DFT results

According to r2SCAN+rVV10, Fr8I3Br4 (C2/m, No. 12) has a volume of 58.5 Å³/atom.

According to r2SCAN+rVV10, Ra2PBr (R-3m, No. 166) has an electrons per atom (filled shells, P 3p) of 5.0, a band centre from the valence band top (filled shells, P 3p) of -0.35 eV, an electrons per atom (filled shells, Br 4p) of 5.8 and a band centre from the valence band top (filled shells, Br 4p) of -4.11 eV.

At the r²SCAN level, intermetallic YNiGa (Pnma, No. 62) shows a states at the Fermi level per eV per atom of its element (Y 4d) of 0.59, a states at the Fermi level per eV per atom of its element (Ni 3d) of 0.44, a states at the Fermi level per eV per atom of its element (Ga 4s) of 0.034 and a states at the Fermi level per eV per atom of its element (Ga 4p) of 0.58.

At the r2SCAN+U level, Sr2MnO3Cl (P4/nmm, No. 129) shows a plasma frequency of 1.05 eV, a rms Fermi velocity of 2.19 ×10⁵ m/s, a resistivity times mean free path of 122 ×10⁻¹⁶ Ω m², a lowest plasma frequency of 0.13 eV, a highest plasma frequency of 1.29 eV and a resistivity times mean free path along best axis of 82.9 ×10⁻¹⁶ Ω m².

At the r2SCAN+rVV10 shifted to the HSE06 gap level, the lithium lead tin chloride Li2PbSnCl8 (P-1, No. 2) shows an onset of direct absorption at 1 per μm of 3.66 eV, a theoretical onset above band gap of 0.15 eV, an onset of direct absorption at 10 per μm of 4.93 eV, a direct absorption at 589 nm of 0.00 per μm and an efficiency of an ideal solar cell 0.5 μm thick by direct absorption of 0.6 %.

At the r2SCAN+rVV10 level, the strontium magnesium bismuth phosphide Sr2MgBiP (Cmc2_1, No. 36) shows an energy of formation of -1.07 eV/atom.

According to r²SCAN, the hafnium cobalt germanide HfCoGe (P-62m, No. 189) has an energy of formation of -0.57 eV/atom.

According to r²SCAN, Y3RuZn2 (P4/mmm) has an electrons per atom (filled shells, Y 4d) of 2.3, a band centre from the Fermi level (filled shells, Y 4d) of -1.78 eV, an electrons per atom (filled shells, Ru 4d) of 7.5, a band centre from the Fermi level (filled shells, Ru 4d) of -1.71 eV, an electrons per atom (filled shells, Zn 3d) of 9.9 and a band centre from the Fermi level (filled shells, Zn 3d) of -7.21 eV.